Calculated properties

gas-phase DEA process e⁻ + Sn(CF$_3$) → Sn + CF$_3$⁻ by PBE0-D3(BJ)//ωB97X-D3(BJ) (remark: not checked against measurements; an atom's spin-orbit lowering may be too small) => thermochemical threshold at 0 K 0.69 eV
gas-phase EI fragmentation Co(O)H + e⁻ → [CoO]⁺ + H + 2e⁻ by r²SCAN-D4//ωB97X-D3(BJ) (remark: not checked against measurements) => thermochemical threshold at 0 K 11.19 eV
the gas-phase dissociative electron attachment e⁻ + CFI3 → CI3 + F⁻ by B2GP-PLYP-D3(BJ)//ωB97X-D3(BJ) (remark: not checked against measurements) => thermochemical threshold at 0 K 0.77 eV
fragmentation of an isolated GaCl$_2$(OH) molecule into GaCl$_2$⁻ and OH upon electron attachment by ωB97M-V//ωB97X-D3(BJ) (remark: not checked against measurements) => thermochemical threshold at 0 K 1.07 eV
gas-phase dissociative attachment (e + SnCl(NH$_2$)$_2$ → NH$_2$⁻ + SnCl(NH$_2$)) by PBE0-D3(BJ)//ωB97X-D3(BJ) (remark: not checked against measurements) => thermochemical threshold at 0 K 0.67 eV
gas-phase dissociative electron attachment e⁻ + TaF4(OSiMe3) → TaF3(OSiMe3) + F⁻ by r²SCAN-D4//ωB97X-D3(BJ) (remark: not checked against measurements) => thermochemical threshold at 0 K 2.92 eV
the gas-phase ion-pair formation e⁻ + GaHMeCl → GaMeCl⁺ + H⁻ + e⁻ by ωB97M-V//ωB97X-D3(BJ) (remark: not checked against measurements) => thermochemical threshold at 0 K 9.50 eV
gas-phase dissociative attachment (e + Zr(SiH$_3$)Cl$_3$ → SiH$_3$⁻ + ZrCl$_3$) by CCSD(T)//ωB97X-D3(BJ) (remark: not checked against measurements) => thermochemical threshold at 0 K 0.99 eV